DFT (PBE) predicts that AlCuRbN2 [#115] has a formation energy from the elements of -0.09 eV atom⁻¹.

MACE-MPA-0 (machine-learned potential) predicts that Ni4Sb3S5 [#146] has a formation energy from the elements of -0.26 eV atom⁻¹.

PET-OMAD-S (machine-learned potential) predicts that HgSnSTe [#25] has a formation energy from the elements of -0.20 eV atom⁻¹.

DFT (PBE) predicts that Nb4Ta2C3 [#12] (39% unlike-species pairs, C2/m ordering) has a formation energy from the elements of -0.58 eV atom⁻¹.

DFT-LDA predicts that Al6N5P [#156] (remark: doubtful: it includes the strain energy of another functional's geometry) has a formation energy from the elements of -1.34 eV atom⁻¹.

r2SCAN meta-GGA gives SnTi5C6 [#12] a formation energy from the elements of -0.52 eV atom⁻¹.

PET-OMAD-S+D3(BJ) (machine-learned potential) gives ZrTiN2Br2 [Pmm2] a formation energy from the elements of -1.70 eV atom⁻¹.

PBE+D3(BJ) predicts that Sn4S5Se3 [#8] (50% unlike-species pairs, Cm ordering) has a formation energy from the elements of -0.46 eV atom⁻¹.